DFT results

Al3Ta (I4/mmm), D022 structure by PBEsol + defect scattering theory (remark: not checked against measurements; only the initial slope, as a whole at.% may add far less; may not be converged with the cell's size; spin-orbit coupling would change it) -> dilute-limit defect resistivity per at.% of excess Ta, compensated by Ta antisites on the Al 2b sublattice 85.0 μΩ-cm